CsIn8As7Te2 [P-4m2] / r2SCAN / cell volume per atom 31.1 Å^3/atom
ScGe2VSe6 [Fdd2] / r2SCAN+rVV10 / heat of formation -0.81 eV/atom
HfTi2N2 [Immm], (011) surface / r2SCAN / WF 3.67 eV
SiBAsO6 (100) [C2], against: CdTe / band alignment (HSE06, as a correction to r2SCAN+rVV10) / ΔE_c relative to CdTe (HSE06, most stable surface) -0.13 eV / HSE06 valence band offset (hole barrier) from CdTe at the most stable surface 5.04 eV / lowest carrier injection barrier from CdTe calculated with the HSE06 hybrid functional -0.13 eV
YRhIn [P-62m] / r2SCAN / cell volume per atom 21.2 Å^3/atom
Te17Se12 [P1], hydrogen interstitial / the study of a defect (r2SCAN+rVV10, against HSE06's band edges) / ΔH_f of the defect at E_F = E_VBM + E_g/2 in its most favorable growth limit 0.40 eV
TlPO2F2 (100) [Cmcm] / r2SCAN+rVV10 (remark: perhaps lowered by a distortion) / surface energy σ 0.31 J/m^2
La3SbP2 (001) [Immm] / r2SCAN+rVV10 / surface energy σ 0.71 J/m^2
V3O7 [Pbca] / r2SCAN+U / cell volume per atom 15.3 Å^3/atom
NaNbN2 [P2/c] / G0W0 with spin-orbit coupling / computed bandgap 2.28 eV
Ca2Mg3Au9 [C222] / r2SCAN / modulus of elasticity in shear 28 GPa / Young modulus 78 GPa
La2Sc3O7 (010) [C2/m] / r2SCAN / WF 2.60 eV